MVS run on TiNiZnIn (space group F-43m), (110) surface, 4.4 Å film finished: DOS within ~0.2 eV of EF = 1.006 states/eV per atom
GGA-PBEsol run on K4SnO4 (space group P-1), Sr substituting for K (site 4 of 4), 1 in 16 finished: substitutional energy = -1.12 eV
MACE-MPA-0 (machine-learned potential) run on Ag2Cu3Al8 (space group #65), point defect In_{Ag}, 1 out of 4 finished: substitutional energy = 0.98 eV
N12 run on (100) CaPt2AlSi surface (space group #129), film thickness 8.3 Å (remark: doubtful: it includes the strain energy of another functional's geometry) finished: surface energy γ = 1.26 J/m^2
HSE06 hybrid DFT run on MnCo2Al (space group Fm-3m), Cu substituting for Co, 1 in 16 finished: DOS within ~0.4 eV of EF = 0.451 states/eV per atom, spin polarisation near the Fermi level = -30.94 %, cell spin magnetic moment = 42.45 μB, largest atomic spin magnetic moment = 3.525 μB
MACE-MPA-0 (machine-learned potential) run on (11-20) CoCu3 surface (space group #187), film thickness 3.7 Å finished: surface energy γ = 1.73 J/m^2
HSE06 hybrid DFT run on Sr2OsH6 (space group #225), point defect Os_{i}⁰, 72-atom simulation cell finished: computed width of the largest electronic gap close to EF = 1.123 eV, computed E_LUMO − E_HOMO = 0.314 eV, cell spin magnetic moment = 2 μB, largest atomic spin magnetic moment = 0.834 μB
r2SCAN meta-GGA run on ZrNbCN (space group #156), point defect Pb_{Zr} (site 3 of 3), 1 out of 12 finished: DOS within ~0.4 eV of EF = 0.276 states/eV per atom
mBEEF run on MgPt2Ga (space group #139), point defect Li_{Mg}, 1 out of 8 (remark: doubtful: it includes the strain energy of another functional's geometry) finished: substitutional energy = -0.13 eV
GGA-PBEsol run on Au7AgIn2Sn2 (space group C2/m), Ge substituting for Sn, 1 in 4 finished: DOS within ~0.4 eV of EF = 0.355 states/eV per atom
r2SCAN meta-GGA run on Ru2Al3 (space group #139), point defect Fe_{Al} (next to 6 Al and 8 Ru), 1 out of 15 finished: substitutional energy = 1.49 eV
r2SCAN+SOC run on Li2CaThTe4 (space group #10), point defect Cu_{i}⁰, 32 atoms per supercell, pure elements as reference (remark: doubtful: it includes the strain energy of another functional's geometry) finished: E_form = 1.02 eV
HSE06 hybrid DFT run on NiSbO2 (space group C2221), (110) surface, 8.8 Å film finished: valence band maximum below the vacuum level = 4.14 eV
r2SCAN+rVV10 run on (010) PtNi2 surface (space group #63), film thickness 11.0 Å finished: magnetic moment per atom = 0.71 μB per atom
HISS run on (010) Cs2LiSb surface (space group #63), film thickness 8.7 Å finished: valence band maximum below the vacuum level = 1.67 eV
SCAN+rVV10 run on (100) KAuTe2 surface (space group #127), film thickness 8.0 Å finished: valence band maximum below the vacuum level = 5.52 eV
MS0 run on HfZr2C3 (space group #139), point defect P_{C} (next to 4 Hf and 2 Zr), 1 out of 15 finished: DOS within ~0.4 eV of EF = 0.148 states/eV per atom
PET-OMat-S (machine-learned potential) run on Sc2CoAl4Ge2 (space group I4/mmm) (remark: without LO-TO splitting) finished: maximum zone-center phonon frequency (no LO-TO splitting) = 368 1/cm
GGA-PBEsol run on (010) SrMgZn2F8 surface (space group #65), film thickness 10.6 Å finished: EA = 3.18 eV
HSE06 hybrid DFT run on Sr3TaAl2O9 (space group P-3m1), Zn substituting for Al, 1 in 6 finished: DOS within ~0.4 eV of EF = 0.346 states/eV per atom
r2SCAN meta-GGA run on Cr2Ni5Rh (space group #139) finished: crystal density = 9.035 g/cm^3, ⟨dNN⟩ = 2.522 Å, lattice parameter along the a axis = 5.044 Å, lattice parameter c = 7.228 Å, average nearest-neighbor distance around Rh (CN = 12) = 2.533 Å, average nearest-neighbor distance around Ni (CN = 12) = 2.533 Å
HSE06 hybrid DFT run on CsCl-type RuSi (space group Pm-3m), Ag substituting for Ru, 1 in 16 finished: substitutional energy = 4.93 eV
mBEEF run on LiSO3F (lithium fluorosulfonate) (space group #12), 2D sheet, 1L (remark: doubtful: it includes the strain energy of another functional's geometry) finished: formation enthalpy = -2.04 eV atom⁻¹
GGA-PBEsol run on Hf2Nb16C15 (space group #1), near pair (remark: doubtful: the reference from which the result counts may be unsound) finished: pair association energy (negative favors association) = 0.134 eV